Compound & Symmetry & System & Method & Remark & Result \\
\hline
AgGe2P3 & Imm2 & - & MS2 & - & density of states within about 0.2 eV of the Fermi energy 0.061 states/eV per atom \\
scandium hafnium nitride Sc$_{3}$HfN$_{4}$ & Cmmm, #65 & uniaxial strain ∥ [001]: -3% & MACE-MPA-0 (machine-learned potential) & - & volume 11 Å3/atom \\
O1-NiO$_{2}$ & P-3m1, #164 & - & r2SCAN+rVV10 & - & effective mass of electrons 0.76 mₑ \\
zirconium nickel germanide Zr$_{3}$Ni$_{4}$Ge$_{4}$ & Immm, #71 & - & SevenNet-l3i5 (machine-learned potential) & - & E$_{form}$ -0.8 eV/atom \\
BaAl2SnO6 & R-3 & - & DFT-r2SCAN & - & E$_{form}$ -2.9 eV/atom \\
Li3SbS4 & I4/mmm & - & WC & - & density of states within about 0.2 eV of the Fermi energy 0.629 states/eV per atom \\
CaB$_{2}$Se$_{4}$ & Cccm, #66 & - & LAK & - & calculated band gap 2.0 eV \\
Sc$_{6}$As$_{4}$TeS & C2/m, #12 & uniaxial strain ∥ [001]: +1% & HSEsol & - & density of states within about 0.4 eV of the Fermi energy 0.284 states/eV per atom \\
intermetallic Hf$_{3}$RuRh$_{2}$ & P4/mmm, #123 & - & MACE-MPA-0 (machine-learned potential) & - & E$_{form}$ -0.9 eV/atom \\
intermetallic Cd$_{4}$MnPd$_{5}$ & P4/mmm, #123 & - & DFT-r2SCAN & not the ground state & density 10.42 g/cm³; average distance from each atom to its closest neighbor 2.781 Å; a 3.025 Å; lattice constant c 18.06 Å; mean first-shell distance at the Cd site 2.949 Å \\
Pb₂MnWO₆ & Fm-3m & - & DFT-r2SCAN & - & highest spin moment of any atom 4.473 Bohr magnetons \\
Mg2Hg4SSe5 & P3m1 & -1% biaxial strain in the (0001) plane & SevenNet-l3i5 (machine-learned potential) & - & E$_{strained}$ − E$_{unstrained}$ 1.345 meV per atom; half-trace of the in-plane stress tensor (compression negative) -0.749 GPa \\